Calculated properties

Calculations on the reaction C6H6* → cyclo[CCHCHCHCHCH]* + H* on Al-terminated γ-TiAl(110) with RPBE//rev-vdW-DF2 (remark: not checked against measurements) yield a reaction energy (each species adsorbed separately) of 0.35 eV.
Calculations on the reaction BF2* → BF* + F* on Ir(211) with RPBE//rev-vdW-DF2 (remark: not checked against measurements) yield a reaction energy (each species adsorbed separately) of 0.21 eV.
With RPBE//rev-vdW-DF2, we obtain for the reaction Mo(NH3)(CO)3* → Mo(NH2)(CO)3* + H* on Mo/N-terminated β-Mo2N(001) (remark: this method puts whole depositions too far uphill) a reaction energy (each species adsorbed separately) of -0.23 eV.
Calculations on the reaction O-H* + Si2Cl6 → O-Si(SiCl3)Cl2* + HCl on amorphous SiO2 surface bearing 4.1 OH groups per nm² (1.45 nm² surface unit cell) with r²SCAN+rVV10 (remark: not checked against measurements; one patch of a glass that a learned potential made; the slab has a lower form) yield a reaction energy (from the separated reactants to the adsorbed products) of -0.94 eV, a reaction energy (from the separated reactants to the separated products) of -0.55 eV and a desorption energy of the gaseous product of 0.39 eV.